Simulation summary

Compound	Case	Method	Remark	Elastic strain energy relative to the stress-free state [meV per formula unit]	Mean biaxial stress (negative if compressive) [GPa]
PbTiO3 perovskite	film orientation: (111), biaxial strain: 0%, space group: Cm, No. 8	r²SCAN+rVV10	not checked against measurements	31.1	2.3
RP Ba4Ti3O10	biaxially strained (001) film (0%), Fmm2 phase	r²SCAN+rVV10	not checked against measurements	0.5	0.0
RP Ca4Zr3O10	(001) film at +2% biaxial strain, space group Pc	PBEsol	not checked against measurements; the Ruddlesden-Popper cell can't hold tilts that may lower it	190.8	4.5